compound	symmetry	expt.	method	D_calc [g cm⁻³]	decomposition energy ΔEd (compound minus competing phases) [meV per atom]	cohesive energy [eV/atom]
tetragonal ordered BeTe0.6Se0.4	I-4m2, No. 119	-	DFT-r2SCAN	4.77	34	3.71
rock-salt AgCl	-	density 5.55 g/cm³ (halite type, X-ray density), cohesive energy 127 kcal/mol	DFT-r2SCAN	5.58	-51	2.73